Simulation summary

## K<sub>2</sub>NaGaH<sub>6</sub> (No. 225)
DFT-r2SCAN results
density: 2.25 g/cm³
energy above competing phases: 50 meV/atom
cohesive energy: 2.18 eV/atom

## BiCoO3 (Pcca)
DFT-r2SCAN results
density: 7.60 g/cm³
energy above competing phases: 110 meV/atom
cohesive energy: 4.30 eV/atom

## Pr<sub>3</sub>Ni<sub>3</sub>Bi<sub>4</sub> (No. 220)
DFT-r2SCAN results
remark: 4f moments left out
magnetic moment: 0.00 μB/atom

## Ba<sub>2</sub>MnUO<sub>6</sub> (No. 225)
DFT-r2SCAN results
magnetic moment: 0.50 μB/atom

## TiClF<sub>3</sub> (No. 176)
r2SCAN+rVV10 results
formation energy: -3.23 eV/atom

## Tl<sub>2</sub>Hf<sub>2</sub>O<sub>5</sub> (No. 12)
DFT-HSE06 results
computed band gap: 3.13 eV

## K<sub>2</sub>MnCl<sub>5</sub> (No. 62)
r2SCAN+U results
magnetic moment: 0.00 μB/atom

## Ba2BiF (P4/nmm)
r2SCAN+rVV10 results
magnetic moment: 0.00 μB/atom